Calculated properties

Formula, Space group, Functional, Result
VIrZn₂, "F4̄3m, #216", DFT (r2SCAN), nearest neighbours (Ir–Zn) 2.60 Å; nearest neighbours (V–Zn) 2.60 Å
Pd₅CdAl₄, "P4/mmm, #123", DFT (r2SCAN), nearest neighbours (Pd–Al) 2.58 Å; nearest neighbours (Pd–Cd) 2.90 Å
Sc₆MgAl₂, "P4₂/mnm, #136", DFT (r2SCAN), nearest neighbours (Sc–Al) 3.03 Å; nearest neighbours (Sc–Mg) 3.03 Å
Na₂CuCl₄, "C2/m, #12", DFT (r2SCAN), nearest neighbours (Cu–Cl) 2.28 Å; nearest neighbours (Na–Cl) 2.73 Å
FePCl8, Pbcm, r2SCAN+U+rVV10, nearest neighbours (P–Cl) 1.95 Å; nearest neighbours (Fe–Cl) 2.20 Å
SnAs₂O₇, "P2₁/c, #14", DFT (r2SCAN), nearest neighbours (As–O) 1.66 Å; nearest neighbours (Sn–O) 2.03 Å
Br2Cl, Cmcm, r2SCAN+rVV10, nearest neighbours (Br–Cl) 2.43 Å; nearest neighbours (Br–Br) 2.50 Å
Ba₂YCu₃O₆F, "Pmmm, #47", r2SCAN+U, nearest neighbours (Cu–O) 1.86 Å; nearest neighbours (Cu–F) 1.97 Å; nearest neighbours (Y–O) 2.39 Å; nearest neighbours (Ba–O) 2.78 Å
Zr₄C₂SbS, "P6̄m2, #187", DFT (r2SCAN), nearest neighbours (Zr–C) 2.33 Å; nearest neighbours (Zr–S) 2.70 Å; nearest neighbours (Zr–Sb) 3.02 Å
TlCr₂Se₄, "P2/m, #10", r2SCAN+rVV10, nearest neighbours (Cr–Se) 2.51 Å; nearest neighbours (Tl–Se) 3.19 Å
Mn3Fe2Nb(PO4)6, P1, r2SCAN+U, nearest neighbours (P–O) 1.49 Å; nearest neighbours (Mn–O) 1.88 Å; nearest neighbours (Nb–O) 1.90 Å; nearest neighbours (Fe–O) 2.00 Å
K₄Na₂Si₆O₁₅, "C2/c, #15", DFT (r2SCAN), nearest neighbours (Si–O) 1.57 Å; nearest neighbours (Na–O) 2.28 Å; nearest neighbours (K–O) 2.61 Å
ferric orthophosphate, "C222₁, #20", r2SCAN+U, nearest neighbours (P–O) 1.53 Å; nearest neighbours (Fe–O) 1.87 Å
LiCoF6, P-1, r2SCAN+U, nearest neighbours (Co–F) 1.74 Å; nearest neighbours (Li–F) 2.00 Å
ordered Mg₀.₅Zn₀.₅Ga₂, "P1̄, #2", DFT (r2SCAN), nearest neighbours (Zn–Ga) 2.52 Å; nearest neighbours (Ga–Ga) 2.57 Å; nearest neighbours (Mg–Ga) 2.73 Å
C₁₂H₃₂Se₂Si₄, "P1̄, #2", r2SCAN+rVV10, nearest neighbours (C–H) 1.09 Å; nearest neighbours (Si–C) 1.88 Å; nearest neighbours (C–Se) 1.96 Å
LaAu₃Zn₄, "P4/mmm, #123", DFT (r2SCAN), nearest neighbours (Au–Zn) 2.60 Å; nearest neighbours (La–Au) 3.28 Å
Li₄Mn₃FeO₈, "R3̄m, #166", r2SCAN+U, nearest neighbours (Mn–O) 1.97 Å; nearest neighbours (Fe–O) 2.04 Å; nearest neighbours (Li–O) 2.04 Å
Hf₂Ag₃In₂, "C2/m, #12", DFT (r2SCAN), nearest neighbours (Ag–Ag) 2.82 Å; nearest neighbours (Ag–In) 2.84 Å; nearest neighbours (Hf–Ag) 2.98 Å
ordered Sn₀.₅Ge₀.₅Se, "P2₁/m, #11", r2SCAN+rVV10, nearest neighbours (Ge–Se) 2.70 Å; nearest neighbours (Sn–Se) 2.85 Å
Ni₃(PO₄)(P₂O₇), "P2₁/c, #14", r2SCAN+U, nearest neighbours (P–O) 1.48 Å; nearest neighbours (Ni–O) 1.91 Å
Ag₂MnSbSe₄, "Pmn2₁, #31", r2SCAN+rVV10, nearest neighbours (Mn–Se) 2.47 Å; nearest neighbours (Sb–Se) 2.60 Å; nearest neighbours (Ag–Se) 2.62 Å
Lu2O2(SO4), C2/c, DFT (r2SCAN), nearest neighbours (S–O) 1.46 Å; nearest neighbours (Lu–O) 2.20 Å
C6H12CuN2O8, Fdd2, r2SCAN+rVV10, nearest neighbours (N–H) 1.03 Å; nearest neighbours (H–C) 1.09 Å; nearest neighbours (C–O) 1.25 Å; nearest neighbours (Cu–O) 1.94 Å